Calculated properties

La₂RhSn₆ (Amm2) by r2SCAN -> spectral reflectance R(λ) at 450 nm 48 %, spectral reflectance R(λ) at 550 nm 51 %, spectral reflectance R(λ) at 633 nm 54 %, spectral reflectance R(λ) at 650 nm 53 %
K₄MgCl₆ (R-3c) by HSE06 -> calculated band gap 6.5 eV
Sr₂RhPuO₆ (P2₁/c) by r2SCAN -> effective mass of electrons 8.20 m₀
RbCdGeP₂ (P-1) by HSE06 -> calculated smallest direct gap 1.81 eV, calculated SOC-corrected band gap 1.64 eV
NaGdRe4O16·4H2O (P-4n2) by r2SCAN -> effective density of states in the valence band at 300 K 1.3e+21 cm^-3, VB1–VB2 splitting in the spin channel of the VBM 0.00 eV, energy offset to the valence-band maximum of the other spin channel 0.00 eV
Mg2Hf3Ag2 (Cmmm) by r2SCAN -> ΔH_f 0.0 eV per atom
Tl2Ti(BO3)2 (R-3m) by r²SCAN+rVV10 -> electron density-of-states effective mass 2.6 m₀, effective density of states in the conduction band at 300 K 1e+20 cm^-3, energy separation between the two lowest conduction bands 0.30 eV, effective hole mass 2.2 m₀, valence band DOS mass 4.1 m₀, effective density of states in the valence band at 300 K 2e+20 cm^-3
HfTi₂Al₅ (I4/mmm) by r2SCAN -> ħω_p 3.97 eV, RMS Fermi velocity 4.32 ×10⁵ m/s, ρ_0λ product 14.9 ×10⁻¹⁶ Ω m², minimum plasma frequency 3.18 eV, Drude plasma energy (maximum over directions) 4.31 eV, resistivity scaling figure of merit ρλ for the best axis 13.1 ×10⁻¹⁶ Ω m²
Ag₆AuIn (P4/mmm) by r2SCAN -> ρλ along the worst axis 11.2 ×10⁻¹⁶ Ω m²
Cs₃Ce₃PaSe₈ (R-3m) by HSE06 -> calculated smallest direct gap 1.95 eV
Rb₄N₂Cl₃ (C2/c) by r²SCAN+rVV10 -> V/N 31 Å³ per atom
Pt₆CuAl₅ (Immm) by r2SCAN -> mean net atomic charge of Pt from Bader analysis -1.82 e, mean net atomic charge of Cu from Bader analysis 0.16 e, mean net atomic charge of Al from Bader analysis 2.15 e
Sr₄Ce₃NpN₈ (R-3m) by r2SCAN -> Ce 5d PDOS per atom integrated over occupied states 1.7, occupied Ce 5d band center relative to the valence band maximum -2.61 eV, Ce 4f PDOS per atom integrated over occupied states 0.9, occupied Ce 4f band center relative to the valence band maximum -1.64 eV, Np 6d PDOS per atom integrated over occupied states 1.7, occupied Np 6d band center relative to the valence band maximum -2.68 eV
MgTa₂Ru₃ (P4/mmm) by r2SCAN -> bare conduction-electron plasma energy E_p 2.50 eV, lowest principal unscreened plasma frequency 1.23 eV, lowest plasmon frequency 16.79 eV, percentage of solar radiation absorbed by an opaque slab 46 %, T_vis of a 10 nm film 15 %, hyperbolic bandwidth 0.00 eV
Cs₃TlCe₂Se₆ (C2/m) by r²SCAN+rVV10 -> E_hull 30 meV/atom, energy of cohesion 4.07 eV per atom, density ρ 5.43 g/cc, formation energy per atom including spin-orbit coupling -1.593 eV per atom
Rb3Sc2InS6 (C2/m) by r²SCAN + spin-orbit coupling -> valence-band spin-splitting energy 0.00 meV, valence-band spin-splitting coefficient α 0.00 eV Å, energy separation of the spin-split conduction bands 0.00 meV, SOC-induced spin-splitting parameter α (conduction band) 0.00 eV Å